atomic H adsorbed on Al-terminated RuAl(100) precovered with 22.3 O per nm², 1.07 nm² cell | rev-vdW-DF2 (remark: this method missed its lab check on clean surfaces; the surface itself rearranges; may include a further rebuilding of the surface; the clean surface was searched harder than the layer) | change in adsorption energy from the clean surface (positive if weaker) 0.17 eV